Computed values

K2CaY2Te5 [R3m] was studied in HSE, where its calculated band-gap energy equals 1.31 eV.
CrN [Pm-3m] was studied in r²SCAN, where its site magnetic moment (max.) equals 1.02 Bohr magnetons, its volume magnetization μ_0M equals 0.15 T, its absolute DOS spin polarization at E_F equals 21 % and its energy of the lowest non-ferromagnetic order relative to the ferromagnetic state equals -6.2 meV per magnetic atom. In the lab, CrN (orthorhombic, Pnma) shows an ordered moment of 2.4 μB (for Cr).
MgNiFeRuO₆ [R3] was studied in HSE, where its calculated band-gap energy equals 2.25 eV.
TiWN2 [P-6m2] was studied in r²SCAN, where its modulus of rigidity (G) equals 242 GPa and its modulus of elasticity equals 585 GPa.
Ti₂VCoZnSi [P2₁/m] was studied in r²SCAN, where its calculated band-gap energy equals 0.00 eV.
Zr₂CoRh₅ [P4/mmm] was studied in r²SCAN, where its formation enthalpy equals -0.65 eV/atom.
MgAl10O16 [R3m] was studied in r²SCAN, where its mass density equals 3.64 g/cm3, its signed distance to the hull of all other phases (positive above) equals 30 meV/atom and its cohesive energy per atom equals 6.34 eV/atom.
Within GGA-PBEsol, the (001) surface plane of Fe₂AsP [P2₁/m] is found to have a surface energy γ of 1.78 J m-2.
Within r2SCAN+rVV10, PtTi2Te4 [Cm] is found to have a magnetic moment per atom of 0.00 μ_B/atom.
Within r²SCAN, Ag₂HfGeO₅ [Pna2₁] is found to have a volume of 13.9 A^3/atom.
Li₂CdSnTe₄ [Pmn2₁] was studied in G0W0 with spin-orbit coupling, where its calculated band-gap energy equals 1.95 eV.
Zr₂TiN₄ [I-42d] was studied in r²SCAN, where its magnetic moment per atom equals 0.00 μ_B/atom.
Within GGA-PBEsol, Zr₂Fe₃Al [P6₃/mmc] (remark: the magnetic order is undecided) is found to have a magnetic moment per atom of 0.00 μ_B/atom.
Mn₂AuGa [I4/mmm] was studied in r²SCAN, where its mass density equals 9.92 g/cm3, its signed distance to the hull of all other phases (positive above) equals 47 meV/atom, its cohesive energy per atom equals 3.43 eV/atom and its electronic density of states at the Fermi level N(E_F) equals 0.47 per eV per atom.
Within r²SCAN, NiC [P4/mbm] is found to have a mass density of 6.36 g/cm3, a cohesive energy per atom of 5.59 eV/atom and an electronic density of states at the Fermi level N(E_F) of 0.287 per eV per atom.
Within GGA-PBEsol, Ta₆Co₆Si [R-3m] is found to have a formation enthalpy of -0.43 eV/atom.